Calculated properties

Calculations on interstitial N in cubic Sc2O3 (space group Ia-3) with r²SCAN (remark: the guest may have taken a host atom's site) yield a nearest-neighbor N-Sc distance (charge state -3) of 1.99 Å.